Calculated properties

Q: What does r²SCAN give for substitutional As on the P site (As_P) in Nb2CP MAX phase (25% As)?
A: The cell parameter a is 3.309 Å, the lattice parameter c is 11.66 Å, the average bond length at the dopant site (6 nearest neighbors) is 2.680 Å and the atomic volume change ΔΩ/Ω0 is 1.329 %.

Q: What does r²SCAN give for the (0001) surface of D019 Co3Pt [P63/mmc] (4.1 Å film)?
A: The density of states within about 0.2 eV of the Fermi energy is 0.849 states/eV per atom, the near-EF spin polarization is -64.25 % and the largest on-site spin moment is 2.173 μB.

Task: estimate the PBEsol+DMFT result for substitutional Pt on the Mn site (Pt_Mn) in Mn2CuSe4 [I41/amd] (1 in 8).
Answer: maximum PM-phase persistent d-shell moment 3.778 μB and largest instantaneous d-shell magnetic moment 3.926 μB

Q: What does HISS give for a 2D slab of nickel chloride [P63mc] (1 layer) (remark: doubtful)?
A: The electron band mass is 1.35 m_e.

Q: What does r²SCAN give for the (110) face of AuPdYMg [F-43m] (9.6 Å film)?
A: The γ_surf is 1.04 J/m^2.

Task: estimate the r²SCAN result for In4Pt16CeLa3 [P-43m].
Answer: calculated density 15.17 g/cm3, mean distance to the closest neighbouring atom 2.838 Å, cell parameter a 7.680 Å, mean separation ⟨d⟩ between cerium and its 16 closest neighbors 3.191 Å and mean separation ⟨d⟩ between lanthanum and its 16 closest neighbors 3.230 Å

Q: What does MS1 give for the neutral Te vacancy (V_Te) (6-fold site) in BiSb2Te4 [R-3m] (28-atom cell, from the pure elements) (remark: doubtful: it includes the strain energy of another functional's geometry)?
A: The formation energy is 0.02 eV.

Task: estimate the r²SCAN result for neutral Ta on the Al site (Ta_Al) in AlWTa2 [P4/mmm] (32-atom cell).
Answer: density of states within about 0.4 eV of the Fermi energy 0.548 states/eV per atom